Computed values

At the DFT-PBEsol level, Ga on Mo's site at the ⟨100⟩ edge dislocation in Mo (Im-3m) (Burgers vector ⟨100⟩, line along ⟨011⟩, glide plane (011), one defect per 8.9 Å of line) shows a Ga nearest-neighbour distance in bulk of 2.74 angstrom and a Löwdin partial charge of Ga in bulk material of -0.83 e. At the DFT-PBEsol level, Ga solute substituting for Pt at the 60° dislocation with Burgers vector 1/2⟨110⟩ in cubic Pt (Fm-3m) (b = 1/2⟨110⟩, line direction ⟨110⟩, slip plane (111), defect spacing of 8.3 Å along the line) shows a Ga nearest-neighbour distance in bulk of 2.73 angstrom and a Löwdin partial charge of Ga in bulk material of -0.70 e.